The Hf-Ga pair (Hf_Zr–Ga_Zr) in monoclinic ZrO2 (charge 0, spin 1/2, about C1 symmetry, nucleus: Zr with 7 O at 2.03 to 2.28 Å, 2.28 Å from the atom with the most spin) was studied in HSE06 (remark: a lower, rearranged state exists; the isotropic part is numerically unsure by about 3 MHz; the isotropic part lacks core polarization), where its a_iso(⁹¹Zr) equals 9.75 MHz.